formula; symmetry; system; method; remark; result
reaction [Hf(C₃H₂O₄)(OH)₂(H₂O)₃] + C₃H₄O₄ ⇌ [Hf(C₃H₂O₄)₂(H₂O)₃] + 2 H₂O in aqueous solution; -; ligand, in any protonation state: malonate; LC-ωPBE-D3(BJ)/SMD//B3LYP-D4 with no outer waters; not checked against measurements, and ωB97M-V/SMD's mean absolute error on binding constants is 8.1 log units; log10(K_eq) at T = 25 °C 8.1
breaking of the Si–N bond of Si(NH₂)₂-NH by a water molecule with the aid of H₃PO₄ in aqueous medium (silicon nitride modeled as the ring cluster Si(NH₂)₂NH(SiH₂NH)); -; 3 further explicit waters, etchant at 1 mol/L, associative path; PBE0-D3(BJ)/SMD//B3LYP-D4; "this method missed its lab check; the change with temperature is unreliable; probably overstates the barrier, as another protonated group would leave first; another path, with a much lower barrier, may be taken instead; ωB97M-V's Si-N barriers are far below those from measured etch rates"; "log10 of the per-bond transition state theory rate in s⁻¹ at 80 °C in 1 M etchant 0.4; log10 of the per-bond transition state theory rate in s⁻¹ at 160 °C in 1 M etchant 2.7"
hydrogen interstitial near the heterointerface of an amorphous Al₂O₃ film on amorphous InGaZn₄O₇; -; 3.9 Å into the amorphous InGaZn4O7 from interface 2, bonded to 1 O at charge +1, bonded to 1 In + 1 Zn at charge -1; DFT-r2SCAN; "one site in one model; one charge is only metastable; the glass itself may hold the carrier; includes a wider rearrangement of the stack; its depth differs with its charge; the same calculation in HSE06 missed its lab check"; (+1/-1) charge transition level above the VBM of amorphous InGaZn₄O₇ 2.06 eV
Pca2_1 HfO₂ (100) slab in vacuum (6 cation layers); -; polar axis c, 1×2 cell, bare, doped with 1 Al for Hf and 1 interstitial H per 51 Å² cell, dopants in the second cation layer; r2SCAN+rVV10; "not checked against measurements; includes a lasting rearrangement of the host"; "average effective coordination number of Al 6.0; average Al bond length 1.912 Å; average Bader charge of Al 2.52 e; nearest Al–H separation 2.33 Å; average bond vector change in regions remote from the dopants 0.02 Å"
RhAl; Pm-3m; free-standing 1.52 nm diameter [110] nanowire, 58 atoms per repeat, as Al29Rh29, 300 K, current along the wire; RPBE on rescaled r2SCAN geometries; "not checked against measurements; its moments gain little, and may vanish with more k-points; the k-mesh may miscount a channel"; "ballistic Landauer conductance 7.72 G₀; area-normalized ballistic conductance 0.320 ×10¹⁵ S/m²; Sharvin conductance per unit area relative to the bulk value 0.763; σ/σ_bulk (same constant τ) 0.397; ratio of majority-spin to total ballistic conductance 52 %"
a single Cu adatom on Cu(111); -; -; r2SCAN+rVV10; -; "adatom–Cu bond length (shortest) at the most stable site 2.35 Å; adatom z coordinate at its ground-state site, with the clean surface's topmost atom at z = 0 1.81 Å; Bader charge at the most stable site 0.04 e; absolute Hirshfeld spin moment of the adatom at its most stable site 0.00 μB; energy in the hcp hollow less that in the fcc hollow 0.014 eV"
bare monoclinic ZrO₂(1̄11); -; reaction HfCl4 → HfCl3* + Cl* (dissociative adsorption), 1.33 nm² cell; transition-state theory on ωB97M-V//r2SCAN+rVV10; "r2SCAN+rVV10 missed its lab check on barriers; a lower path may exist"; "log10 of the surface reaction rate constant in s⁻¹, starting from the adsorbed state, at 100 °C 0.5; log10 of the surface reaction rate constant in s⁻¹, starting from the adsorbed state, at 200 °C 3.1; log10 of the surface reaction rate constant in s⁻¹, starting from the adsorbed state, at 300 °C 4.7; log10 of the surface reaction rate constant in s⁻¹, starting from the adsorbed state, at 400 °C 5.8"
InGaZnO₄ in a low-density amorphous state at 5.53 g/cm³; -; "O atom (neighbours Ga at 1.85 Å (which has 3 O), Ga at 1.86 Å (5 O), Zn at 2.00 Å (4 O); 2.99 Å from the defect) at an O vacancy (charge +1; the missing O was bonded to 1 In and 2 Ga; nearest metals Ga at 1.7 Å, In at 2.2 Å, Ga at 2.5 Å, Zn at 3.0 Å and Ga at 3.5 Å)"; LAK on r2SCAN geometries; "not checked against measurements; a learned potential made the glass; it may ionize in a larger cell; this form is never the stable one in HSE06"; "isotropic component of the ¹⁷O hyperfine tensor -51.1 MHz; principal ¹⁷O hyperfine coupling constant of smallest magnitude -40.2 MHz; ¹⁷O hyperfine tensor eigenvalue of second-largest magnitude -40.5 MHz; largest-magnitude principal component of the oxygen-17 hyperfine interaction -72.6 MHz"